Simulation summary

Q: What does r²SCAN give for the Mg-doped (10-12)[1-210] symmetric tilt GB in hcp Ru (Ru substitutional site, 1.9 Å off the boundary plane, 1 solute/0.69 nm²) (remark: this method missed its lab check)?
A: The energy change on moving the solute from a substitutional site in bulk Ru to the segregation site is -0.24 eV.